Formula & Space group & Case & Method & Remark & Total magnetization of the cell [μB] & Largest on-site spin moment [μB] \\
\hline
chalcopyrite cadmium germanium phosphide & - & Zr replacing Cd, 1 in 16 & PBEsol & - & 1.988 & 0.614 \\
anatase titanium dioxide & - & Lu replacing Ti, 1 in 10 & DD-PBE0 & doubtful: the k-mesh, or the interpolation on it, may be too coarse & 0.499 & 0.045 \\
La2BiSbTe2 & P-4m2 & W substituting for Bi, 1 in 4 & PBEsol & doubtful: the moment doesn't fit the electron count, so bands are partly filled on this k-mesh & 2.633 & 1.834 \\
Ga$_{3}$BN$_{3}$P & No. 156 & neutral Ga-site vacancy (site 1 of 3), 32-atom cell & PBEsol & doubtful: the moment doesn't fit the electron count, so bands are partly filled on this k-mesh & 2 & 0.476 \\
ordered In₀.₇₅Ga₀.₁₂₅Al₀.₁₂₅N & Pm, No. 6 & neutral N interstitial (Nᵢ), 32 atoms/cell & r2SCAN & - & 1.031 & 0.345 \\
CdCN2 & R-3m & V substituting for Cd, 6.25% V & vdW-DF-cx & - & 3 & 2.613 \\
SrSiO3 & Pm-3m & Bi substituting for Sr, 1 in 8 & PBEsol & doubtful & 0.406 & 0.023 \\
CdPb$_{4}$STe$_{4}$ & No. 12 & neutral Pb-site vacancy (next to 6 Te), 30-atom cell & AM05 & doubtful: the moment doesn't fit the electron count, so bands are partly filled on this k-mesh & 0.871 & 0.045 \\
delafossite CuLaO$_{2}$ & - & W replacing La, 1 in 8 & r2SCAN+D3(BJ) & - & 3 & 1.751 \\
CaGe2O5 & P-1 & As substituting for Ge (site 3 of 3), 1 in 8 & r2SCAN+D3(BJ) & - & 1 & 0.264 \\
ZrPdSi & Pnma & Mn substituting for Pd, 1 in 8 & r2SCAN & - & 3.053 & 3.366 \\
α-cristobalite beryllium fluoride & - & neutral F interstitial, 48-atom cell & PBEsol & - & 1 & 0.309 \\
AlGa$_{5}$P$_{3}$As$_{3}$ & No. 156 & neutral As-site vacancy (site 2 of 3), 36-atom cell & PBEsol & doubtful & 0.500 & 0.051 \\
Cd$_{3}$Mg$_{2}$S$_{4}$Te & No. 119 & Au replacing Cd (next to 4 S), 1 in 15 & r2SCAN & - & 1 & 0.170 \\
Sr$_{2}$ZnAsBi & No. 11 & neutral Zn-on-Bi antisite defect, 30-atom cell & PBEsol & doubtful: it relaxed to a cell whose proportions differ from the given one's by over 8% & 0.683 & 0.040 \\
CaMgSc4O8 & R3m & Ti substituting for Sc (4-fold site), 1 in 16 & r2SCAN+rVV10 & - & 1 & 0.641 \\